Compound	Space group	Case	Functional	Average DOS within approximately ±0.2 eV of the Fermi level [states/eV per atom]	Fermi velocity averaged over the Fermi surface [10⁵ m/s]	Average in-plane normal stress (+ tensile, − compressive) [GPa]
cubic Al	Fm3̄m	+2% biaxial strain in the (001) plane, other dimensions held	r²SCAN	0.363	15.45	4.263